Computed values

BaPt3Al5 (Cmcm, orthorhombic)
functional: r2SCAN
remark: metallic, and in good metals electrons carry most of the heat
K/G: 2.32
longitudinal wave speed cL: 4.57 km/s
transverse elastic wave velocity vt: 2.39 km/s
mean acoustic wave velocity: 2.68 km/s
Debye characteristic temperature: 297 K
theoretical minimum κL: 0.72 W/(m·K)

Ta3Pt4 (I4/mmm, tetragonal)
functional: r2SCAN
remark: metallic, and in good metals electrons carry most of the heat
K/G: 2.81
longitudinal wave speed cL: 4.47 km/s
transverse elastic wave velocity vt: 2.19 km/s
mean acoustic wave velocity: 2.46 km/s
Debye characteristic temperature: 288 K
theoretical minimum κL: 0.76 W/(m·K)

Y6Se5 (C2/m)
functional: r²SCAN+rVV10
remark: metallic, and in good metals electrons carry most of the heat
K/G: 2.16
longitudinal wave speed cL: 4.75 km/s
transverse elastic wave velocity vt: 2.54 km/s
mean acoustic wave velocity: 2.84 km/s
Debye characteristic temperature: 289 K
theoretical minimum κL: 0.64 W/(m·K)

Pr2Ta2O7Cl2 (C2/m)
functional: r2SCAN
K/G: 2.21
longitudinal wave speed cL: 5.62 km/s
transverse elastic wave velocity vt: 2.98 km/s
mean acoustic wave velocity: 3.33 km/s
Debye characteristic temperature: 403 K
theoretical minimum κL: 1.1 W/(m·K)

BaCaGa3 (Cmcm, orthorhombic)
functional: r2SCAN
remark: metallic, and in good metals electrons carry most of the heat
K/G: 1.57
longitudinal wave speed cL: 4.06 km/s
transverse elastic wave velocity vt: 2.38 km/s
mean acoustic wave velocity: 2.64 km/s
Debye characteristic temperature: 259 K
theoretical minimum κL: 0.53 W/(m·K)

Sn5Te7 (C2/m)
functional: r²SCAN+rVV10
remark: metallic, and in good metals electrons carry most of the heat
K/G: 2.35
longitudinal wave speed cL: 2.78 km/s
transverse elastic wave velocity vt: 1.45 km/s
mean acoustic wave velocity: 1.62 km/s
Debye characteristic temperature: 151 K
theoretical minimum κL: 0.31 W/(m·K)

Ru2NbSi (P4/mmm, tetragonal)
functional: r2SCAN
remark: metallic, and in good metals electrons carry most of the heat
K/G: 2.50
longitudinal wave speed cL: 6.54 km/s
transverse elastic wave velocity vt: 3.34 km/s
mean acoustic wave velocity: 3.74 km/s
Debye characteristic temperature: 462 K
theoretical minimum κL: 1.3 W/(m·K)

Ga7AlSb8 (F-43m, cubic)
functional: r²SCAN+rVV10
K/G: 1.63
longitudinal wave speed cL: 4.34 km/s
transverse elastic wave velocity vt: 2.52 km/s
mean acoustic wave velocity: 2.80 km/s
Debye characteristic temperature: 273 K
theoretical minimum κL: 0.56 W/(m·K)